Calculated properties

## C14 Be2V (space group P63/mmc)
optPBE-vdW results
DOS within ~0.4 eV of E_F: 0.829 states/eV per atom

## YScIn2N4 (space group P4mm, tetragonal), (001) plane strained biaxially by -2%
PBEsol results
computed smallest valence-to-conduction band gap at the same k-point: 0.509 eV

## aluminum(II) oxide (AlO) (space group Immm, orthorhombic)
AFQMC results
crystal binding energy relative to isolated atoms: 5.775 eV per atom

## BeSe (space group P42/mnm)
r2SCAN results
mean atomic volume: 18.0 Å^3/atom

## SrHfF6 (space group R-3m, rhombohedral)
r2SCAN results
ρ_calc: 5.607 g/cc
⟨d_NN⟩: 2.076 Å
unit-cell edge length a: 7.273 Å
c-axis length: 7.371 Å
average of the 6 shortest interatomic distances from the Hf site: 1.997 Å

## LiIrBi2O6 (space group R3, rhombohedral), (11-20) plane strained biaxially by -3.6%
optB86b-vdW results
DOS within ~0.2 eV of E_F: 0.486 states/eV per atom

## In4GaN5 (space group I-4, tetragonal)
r2SCAN results
remark: doubtful: two programs disagree under PBEsol
E_form: -0.18 eV per atom

## Cu6AlGe (space group P-6m2, hexagonal)
LDA results
E_form: -0.10 eV per atom

## Zn3CoN (space group P4/mmm, tetragonal), uniaxial strain ∥ [001]: +2%, transverse dimensions constant
r2SCAN results
DOS within ~0.2 eV of E_F: 0.284 states/eV per atom
electron spin polarization in an energy window around E_F: -23.56 %
largest single-site spin moment (m_max): 0.965 μ_B
strain energy per atom: 4.825 meV/atom
σ (uniaxial, tension positive): 6.023 GPa

## CsRb2AuC4N4 (space group Cc, monoclinic)
AK13 results
computed energy band gap: 5.01 eV

## Na3VH6 (space group R-3), on the lattice of Na3CrH6
LDA results
magnetic moment per atom: 0.20 μ_B/atom

## TaRh2Ni (space group P4/mmm, tetragonal)
optB88-vdW results
DOS within ~0.2 eV of E_F: 0.874 states/eV per atom
⟨v_F⟩: 2.698 10⁵ m/s